DFT results

formula & symmetry & method & magnetization M [Bohr magnetons per atom] \\
\hline
manganese tantalum oxide (MnTaO$_4$) & P2/c & r2SCAN+U & 0.0 \\
SrCo(AsO4)(OH) & P212121 & r2SCAN+U & 0.0 \\
potassium uranium tungsten oxide (KUWO$_6$) & Imma & r2SCAN+U & 0.0 \\
intermetallic LaSc$_2$Ag$_2$ & P4/mbm & DFT-r2SCAN & 0.2 \\
lithium barium manganese sulfide (LiBaMnS$_3$) & P2$_1$/m & DFT-r2SCAN & 0.0 \\
intermetallic Mn$_3$Ni$_{12}$In & P4/mmm & DFT-r2SCAN & 1.1 \\
manganese tin antimonide (MnSnSb) & Fmmm & DFT-r2SCAN & 0.0 \\
K$_2$MoBr$_4$F$_2$ & Fmmm & r2SCAN+U+rVV10 & 0.0 \\
Ba2Mn2NpN6 & R-3m & DFT-r2SCAN & 0.0 \\
Pu$_2$TeF$_3$ & C2/m & DFT-r2SCAN & 1.8 \\
cesium aluminum vanadium fluoride (CsAlVF$_6$) & Imma & r2SCAN+U & 0.3 \\
melilite-type Eu$_2$P$_3$N$_7$ & - & DFT-r2SCAN & 1.0 \\
Mn$_3$W(PO$_4$)$_6$ & R3 & r2SCAN+U & 0.1 \\
lithium yttrium manganese selenide (Li$_2$YMnSe$_4$) & P2/m & DFT-r2SCAN & 0.5 \\
Ra2MoF8 & C2/m & r2SCAN+U & 0.2 \\
bismuth nickel fluoride (BiNiF$_5$) & C2/c & r2SCAN+U & 0.0 \\
Y₃MnC₃ & #63 & DFT-r2SCAN & 0.0 \\
calcium lanthanum germanide (Ca$_7$La$_4$Ge$_6$) & C2/m & DFT-r2SCAN & 0.0 \\
PuHCl$_6$ & C2/c & r2SCAN+rVV10 & 0.4 \\
intermetallic MnFeRu$_2$ & P4/mmm & DFT-r2SCAN & 0.0 \\
nickel tin sulfide (Ni$_5$SnS$_2$) & I4/mmm & r2SCAN+rVV10 & 0.0 \\
copper osmium chloride (Cu$_2$OsCl$_6$) & R$\bar{3}$ & r2SCAN+rVV10 & 0.0 \\
silver plutonium chloride (Ag$_2$PuCl$_6$) & P2$_1$/c & r2SCAN+rVV10 & 0.4 \\
Cs2Co2PdSe4 & Fmmm & r2SCAN+rVV10 & 0.0 \\